| compound | symmetry | functional | magnetic moment per atom [μB per atom] |
|---|---|---|---|
| Mn2Pt5Co | P3m1, trigonal | DFT (PBEsol) | 1.18 |
| PbCa2CuSi2O8 | P-3m1 | revTPSS | 0.07 |